{"compound": "orthorhombic GaSbSeS2", "space_group": "Cmc2_1, No. 36", "method": "r2SCAN, static, by perturbation theory", "static Kurtz–Perry coefficient dKP [pm/V]": 29.72, "static SHG d_max (parallel polarizations) [pm/V]": 42.40}